Calculated properties

HSE06 run on MnReGa2Si2 (space group Imma) (remark: doubtful: it includes the strain energy of another functional's geometry) finished: excess enthalpy over a mechanical mixture of P4/nmm ReGaSi and P4/nmm MnGaSi = 8.274 meV atom⁻¹